Calculated properties

[HSE06 hybrid DFT] m-HfO2, complex of substitutional Lu on the Hf site and substitutional Sn on the Hf site (Lu_Hf–Sn_Hf), charge 0, spin 1/2, about C1 symmetry, nucleus: Lu with 7 O at 2.13 to 2.39 Å, part of the defect, 4.5 Å from the atom with the most spin: Voronoi atomic spin population ρ = 0.010 electrons, integrated s spin density inside the atomic PAW sphere = 0.001 electrons, l = 1 component of the spin population in the atom's PAW sphere = 0.004 electrons, atomic d spin population ρd (PAW sphere) = 0.004 electrons, f-projected spin magnetization within the atom's PAW sphere = 0.003 electrons